MgO (space group #139), neutral O vacancy (V_O), under -1.2% of biaxial strain in the (001) plane, 32-atom cell by PBE → mean outward shift of the defect site's first shell of neighbours 0.009 Å, largest shift of a host atom 0.021 Å
famatinite Ga3AlAs4, neutral As antisite on the Al site (As_Al), 40-atom cell by PBEsol → mean outward shift of the defect site's first shell of neighbours 0.130 Å, largest shift of a host atom 0.131 Å
Al8Se5S3 (space group #156), neutral Se vacancy (V_Se) (site 5 of 5), 48-atom cell by PBE+D3(BJ) → mean outward shift of the defect site's first shell of neighbours -0.376 Å, largest shift of a host atom 0.382 Å
BaSrSb4O12 (space group #10), neutral Sb vacancy (V_Sb) (site 2 of 2), 36-atom cell by PBE → mean outward shift of the defect site's first shell of neighbours 0.147 Å, largest shift of a host atom 0.554 Å
Mo3ReS8 (space group #44), neutral Mo vacancy (V_Mo) (site 1 of 2), 24-atom cell by PBE+D3(BJ) → mean outward shift of the defect site's first shell of neighbours -0.027 Å, largest shift of a host atom 0.427 Å
HfZrTiN3 (space group #156), neutral Ti antisite on the Hf site (Ti_Hf), 24-atom cell by r2SCAN → mean outward shift of the defect site's first shell of neighbours -0.018 Å, largest shift of a host atom 0.065 Å
AlBNP (space group #187), neutral B antisite on the Al site (B_Al), 48-atom cell by PBE+D3(BJ) → mean outward shift of the defect site's first shell of neighbours -0.286 Å, largest shift of a host atom 0.286 Å
WMoN2 (space group #25), neutral N vacancy (V_N) (next to 2 Mo and 4 W), 32-atom cell by LDA → mean outward shift of the defect site's first shell of neighbours -0.020 Å, largest shift of a host atom 0.053 Å
Ti3NbCN3 (space group #160), neutral Ti vacancy (V_Ti) (site 1 of 3), 32-atom cell by PBE → mean outward shift of the defect site's first shell of neighbours 0.077 Å, largest shift of a host atom 0.092 Å
Cu2ZnSnS4 (space group I-42m), neutral S vacancy, 32-atom cell by PBE → mean outward shift of the defect site's first shell of neighbours 0.319 Å, largest shift of a host atom 0.717 Å
KCdCl3 (space group #221), neutral Cd vacancy (V_Cd), 40-atom cell by PBEsol → mean outward shift of the defect site's first shell of neighbours 0.096 Å, largest shift of a host atom 0.321 Å
HfZrTi4N6 (space group P-1), neutral N vacancy (next to 6 Ti), 24-atom cell by r2SCAN → mean outward shift of the defect site's first shell of neighbours 0.078 Å, largest shift of a host atom 0.081 Å
IrCoCu2Al4 (space group #35), neutral Al vacancy (V_Al) (site 2 of 3), 32-atom cell by PBEsol → mean outward shift of the defect site's first shell of neighbours -0.026 Å, largest shift of a host atom 0.086 Å
SnHf3O8 (space group #156), neutral O vacancy (V_O) (site 4 of 4), 36-atom cell by LDA → mean outward shift of the defect site's first shell of neighbours -0.340 Å, largest shift of a host atom 0.446 Å
beta-Ge3N4, neutral N vacancy (V_N) (site 1 of 2), 28-atom cell by PBEsol → mean outward shift of the defect site's first shell of neighbours -0.109 Å, largest shift of a host atom 0.147 Å
Li2TaNbO6 (space group #146), neutral Nb antisite on the Li site (Nb_Li) (site 1 of 2), 40-atom cell by PBE → mean outward shift of the defect site's first shell of neighbours -0.010 Å, largest shift of a host atom 0.233 Å
lacunar spinel GaTa4Se8, neutral Ga antisite on the Se site (Ga_Se) (3-fold site), 26-atom cell by r2SCAN → mean outward shift of the defect site's first shell of neighbours -0.212 Å, largest shift of a host atom 0.258 Å
Hf3Ti2Se6Te4 (space group #156), neutral Hf vacancy (V_Hf) (site 2 of 3), 45-atom cell by PBE+D3(BJ) → mean outward shift of the defect site's first shell of neighbours -0.061 Å, largest shift of a host atom 0.223 Å
GaAl2P2As (space group #156), neutral As antisite on the Ga site (As_Ga), 24-atom cell by PBEsol → mean outward shift of the defect site's first shell of neighbours 0.117 Å, largest shift of a host atom 0.119 Å
ScAlO3 (space group #161), neutral O vacancy (V_O), 70-atom cell by r2SCAN → mean outward shift of the defect site's first shell of neighbours -0.013 Å, largest shift of a host atom 0.051 Å
ZnFe2HfO6 (space group #146), neutral O vacancy (V_O) (site 2 of 2), 40-atom cell by PBE → mean outward shift of the defect site's first shell of neighbours 0.105 Å, largest shift of a host atom 0.224 Å
MoSSe (space group #187), neutral Mo vacancy (V_Mo) (next to 6 Se), 24-atom cell by r2SCAN+D3(BJ) → mean outward shift of the defect site's first shell of neighbours -0.067 Å, largest shift of a host atom 0.068 Å
Pt5AlP (space group #123), neutral Al antisite on the P site (Al_P), 28-atom cell by PBEsol → mean outward shift of the defect site's first shell of neighbours 0.041 Å, largest shift of a host atom 0.041 Å
In5AlN6 (space group #156), neutral Al antisite on the In site (Al_In) (site 2 of 5), 36-atom cell by r2SCAN → mean outward shift of the defect site's first shell of neighbours -0.218 Å, largest shift of a host atom 0.237 Å